DFT results

With DFT (r2SCAN), we obtain for an O atom (bonded to 2 In, 1 Ga and 1 Zn; 2.73 Å from the defect) at interstitial H (charge +1; as a hydroxyl; nearest metals Zn at 2.4 Å, Zn at 2.4 Å, Zn at 2.4 Å, Ga at 2.4 Å and In at 2.7 Å) in low-density non-crystalline InGaZnO₄ (mass density 5.53 g/cm³) (remark: such values missed their lab check; a learned potential made the glass) a ¹⁷O quadrupole coupling C_Q (eQV_zz/h) of 2.57 MHz and an asymmetry parameter of the nuclear quadrupole interaction of 0.81.